Simulation summary

GeIn2Na2Se6 (space group Cc) was studied in DFT (LDA), where its formation energy from the elements equals -0.64 eV per atom.
Within r²SCAN+D4, antimony sulfobromide (space group Pnma) is found to have a formation energy from the elements of -0.51 eV per atom.
Within vdW-DF2, B3Ba6BiS12 (space group P21/c) is found to have a formation energy from the elements of -1.61 eV per atom.
Within BLYP, Fe2VSn (space group Fm-3m) is found to have a formation energy from the elements of 0.11 eV per atom.